N occupying the oxygen site in a-InGaZnO4, at an O site originally bonded to Ga at 1.91 Å, In at 2.14 Å, In at 2.26 Å, In at 2.33 Å by DFT-HSE06 (remark: a learned potential made the glass; not checked against measurements, and a related check on crystals missed; a single hole may be bound too weakly; one site in one model) -> donor ionization energy (1+/0) 1.39 eV, acceptor level (0/1-) below Ec 0.92 eV, donor level (1+/0) above Ev 1.09 eV, acceptor ionization energy (0/1-) 1.55 eV
dissociative ionization of gaseous BH2(PH3) into BH(PH3) + H⁺ + 2 e⁻ by electron impact by B2GP-PLYP-D3(BJ)//ωB97X-D3(BJ) (remark: not checked against measurements) -> thermochemical threshold Eth(0 K) 17.74 eV
an O vacancy near the interface of amorphous HfO2 on amorphous In3GaZn2O8, 0.1 Å into the amorphous HfO2 from interface 1, at a site bonded to 2 Hf + 1 Zn by DFT-HSE06 (remark: one site in one model; shallow levels aren't counted; a lower structure may be missing) -> stable defect charge from VBM to CBM of amorphous In3GaZn2O8 2 e
zinc-blende GeSi in F-43m, Pb on Ge's site, ordered model, neutral by HSE06 (partly with r2SCAN force constants) + T-matrix (remark: not checked against measurements; the real, disordered material conducts heat much less well) -> phonon-scattering resonance frequency f_res 1.9 THz
zinc- and hafnium-codoped wurtzite GaN, with 16.7% and 16.7% of cation sites occupied, respectively, (0001) film at -2% biaxial strain, one quasi-random Ga32Zn8Hf8N48 cell by DFT-r2SCAN (remark: not checked against measurements) -> lattice parameter a 3.200 Å, c 5.312 Å
gas-phase dissociation NCl2Br⁻ (much stretched) → NCl2⁻ (as loosely held pieces) + Br by ωB97M-V//ωB97X-D3(BJ) (remark: not checked against measurements) -> E_diss at 0 K 1.36 eV
a-InGaZnO (In:Ga:Zn = 2:1:1), 10 non-hydroxyl O atoms (those within 4 Å of the defect) at interstitial H (charge -1; as a hydroxyl; nearest metals In at 2.6 Å, In at 2.6 Å, Ga at 2.6 Å, In at 3.0 Å and In at 3.1 Å) by DFT-r2SCAN (remark: not checked against measurements; a learned potential made the glass; it may ionize in a larger cell; metals trap two of the electrons, and in HSE06 such forms are almost never as stable as charge +1; includes a lasting rearrangement of the glass; without the cell's charged background, about 0.2 eV higher per unit of positive charge) -> mean initial-state chemical shift in O 1s binding energy with respect to the same sites in the defect-free host -0.07 eV
second intermediate species in Si–N bond rupture through attack of OH⁻ on Si(NHSiH3)2F-NHSiH3 (a molecular model of silicon nitride) in aqueous medium, 3 further explicit waters, etchant at 1 mol/L, associative path; at this point: adduct by ωB97M-V/SMD//B3LYP-D4 -> Wiberg bond index (WBI) for the Si-N bond to the departing group 0.39, IAO charge on the central Si atom 1.78 e, IAO partial charge of the leaving nitrogen atom -0.95 e, Wiberg bond order of the new Si–O bond 0.76
ZnTe by DFT-r2SCAN -> phonon cutoff frequency 6.06 THz, angle-averaged slow transverse acoustic (STA) wave speed 2.03 km s⁻¹, directionally averaged fast transverse sound velocity 2.37 km s⁻¹, longitudinal speed of sound vL averaged over all directions 3.90 km s⁻¹
gas-phase reaction Ru(acac)2(cod) → Ru(acac)2 + cod, acac: acetylacetonato, cod: 1,5-cyclooctadiene by PBE0-D3(BJ) (remark: not checked against measurements) -> ΔH_diss(298 K) of the bond 213.2 kJ mol⁻¹, entropy of reaction, ΔS_rxn (T = 298 K, P = 1 bar) 235 J/(mol K)
decomposition of CH2CCHCC* to CHCCHCC* and H* on the Sc/Si-terminated (010) surface of ScSi indexed with c < a < b by harmonic transition-state theory on RPBE//rev-vdW-DF2 -> log10(k1/s⁻¹), forward step, T = 200 °C 4.0, log10(k1/s⁻¹), forward step, T = 300 °C 5.6, log10(k1/s⁻¹), forward step, T = 400 °C 6.8, log₁₀(k_−1/s⁻¹), reverse step, per site with θ = 1 for each reacting adsorbate, T = 300 °C 5.7
V_O+2H near the interface of a-SiO2 on a-InGaZnO4 (model 2), 1.3 Å into the amorphous InGaZnO4 from interface 2 by HISS (remark: one site in one model; the glass itself may hold the carrier; the passivant doesn't stay bonded at the defect; an unsure charge correction; the same calculation in HSE06 missed its lab check) -> defect level (+4/+2) above EV of a-InGaZnO4 2.94 eV
single-layer WSe2 capped with one H-WSTe layer (Te-W-S, S outermost) in AbA-BaB stacking order, sites lettered from the bottom, anions in capitals, strained to a common lattice by rev-vdW-DF2 with spin-orbit coupling (remark: not checked against measurements) -> VB maximum position w.r.t. the vacuum above the slab (at 0.06 of the Γ→K segment) -5.938 eV, share of the VBM partial charge density in layer 1 from the bottom 3 %, share of the VBM partial charge density in layer 2 from the bottom 97 %, E_CBM(0.56 Γ→K) − E_vac (top side) -5.177 eV, layer 1 character of the conduction-band minimum (bottom layer = 1) 81 %, layer 2 character of the conduction-band minimum (bottom layer = 1) 19 %
InAs (F-43m) with 6.25% of the In atoms replaced by Tl (1.1×10²¹ cm⁻³), periodic array of neutral dopants, at the undoped r2SCAN+rVV10 lattice, no spin-orbit coupling by DFT-r2SCAN (remark: not checked against measurements) -> number of free carriers per dopant atom in the host bands 0.00
A-type La2O3, aluminum at the lanthanum position, in its lowest form at each charge by DFT-r2SCAN (remark: the supercell may bias an open shell's anisotropy; not checked against measurements) -> dE_f/dε_∥ ((001) biaxial strain, tension positive, charge state +1, EF = E_VBM) 238 meV/%, dE_f/dε for uniaxial stress ∥ [100] (ε > 0 in tension, q = +1, EF = E_VBM, min. over orientations) 13 meV/%, formation energy change per unit tensile strain under [100] uniaxial stress, highest value over orientations, q = +1, EF at the valence band maximum 62 meV/%
AlBr adsorbed on the Mo(111) surface by rev-vdW-DF2 (remark: this method missed its lab check; some starts fell apart, so it may be short-lived) -> adsorption energy, with more negative values meaning stronger binding -3.64 eV, E_f [reference phases: Al(s), HBr(g), H2(g)] -3.26 eV
CoSi2 in Fm-3m, fluorite-type structure, under a constant hydrostatic pressure of 8 GPa, in tension along [100], other stresses relaxed, stress and strain counted from the hydrostatic state by RPBE (remark: past the first instability in r2SCAN) -> true tensile stress σ at ε = 60% 43.1 GPa, true tensile stress σ at ε = 62.5% 43.1 GPa, true tensile stress σ at ε = 65% 43.0 GPa, true tensile stress σ at ε = 67.5% 42.9 GPa, true tensile stress σ at ε = 70% 42.6 GPa
Nb–N bond cleavage in NbO(OH)2-NHNbO(OH)2 (a cluster model of an oxidized niobium nitride surface) by H3PO4 in aqueous solution, 3 further explicit waters, etchant at 1 mol/L, a path on which the metal first binds the new group by LC-ωPBE-D3(BJ)/SMD//B3LYP-D4 (remark: this method missed its lab check; the change with temperature is unreliable; another path, with a much lower barrier, may be taken instead; the metal has fewer neighbors than in many solids, so may react far more easily than its film; the metal may hold too few waters; ωB97M-V's barriers on metals are below measured ones; forms with a further bridge, which can be much lower, were left out) -> common logarithm of the transition-state theory (TST) rate per bond per second in 1 molar etchant at 80 °C 9.6, common logarithm of the transition-state theory (TST) rate per bond per second in 1 molar etchant at 160 °C 10.3
CH3F adsorbed on Rh(111) by optB88-vdW//rev-vdW-DF2 (remark: the same calculation in rev-vdW-DF2 missed its lab check) -> adsorption energy, with more negative values meaning stronger binding -0.30 eV, energy of formation from CH4(g), HF(g) and H2(g) 0.77 eV
alpha-quartz SiO2, carbon–carbon complex (C_O–C_O), charge +1, spin 1/2, about C1 symmetry, nucleus: O with 2 Si at 1.59 to 1.62 Å, 3.78 Å from the atom with the most spin by PBEsol on HSE06 geometries (remark: this charge is never the stable one) -> isotropic ¹⁷O hyperfine constant A_iso -15.3 MHz, uniaxial hyperfine constant b of the oxygen-17 nucleus (A∥ = a + 2b) -2.23 MHz, ¹⁷O quadrupolar coupling constant CQ -5.07 MHz, net spin within the atom's Voronoi cell 0.014 electrons
Si, aluminum–nitrogen complex (Al_Si–N_Si), charge 0, C3v symmetry, atom: the defect's N, with 3 Si and 1 Al as neighbours by DFT-r2SCAN -> highest local vibrational mode (LVM) frequency with only this atom allowed to move 458 cm-1, second-highest vibrational wavenumber from the single-atom partial Hessian (all other atoms frozen) 452 cm-1, Einstein-oscillator wavenumber ν̃_E for one atom vibrating along its axis of smallest force constant in an otherwise rigid lattice 436 cm-1, Einstein frequency along the stiffest axis (all other atoms fixed, 64-site supercell, single k-point) 447 cm-1
Hf0.5Zr0.5O2:(Ge,Ti) in the polar Pca2₁ phase, on 3.12% and 3.12% of cation sites respectively, stress-free, one quasi-random Hf15Zr15GeTiO64 cell by DFT-HSE06 (remark: not checked against measurements) -> bulk modulus K (VRH) 180 GPa, Hill shear modulus, GH 99 GPa
interfacial P in the Cu(111)/Si3N4(0001) coincidence interface (beta polymorph of Si3N4), substituting on the most open Cu site, one solute atom per 0.50 nm², matched at 9:1 surface cells, rotated by 0°, Si3N4 strained by -0.3% and -0.3% by DFT-r2SCAN (remark: not checked against measurements; an idealized interface, with no sites tried inside the Si3N4) -> E_seg relative to a substitutional site in bulk Cu (negative if bound) -0.52 eV
Ru(Me-amd)(CO)2 adsorbed on Ru(10-11), Me-amd: N,N'-dimethylacetamidinate by rev-vdW-DF2 -> q_ads (Bader) -0.88 e, ΔΦ upon adsorption (1 adsorbate per 1.59 nm²) -0.46 eV, highest harmonic wavenumber of the adsorbate 3029 cm-1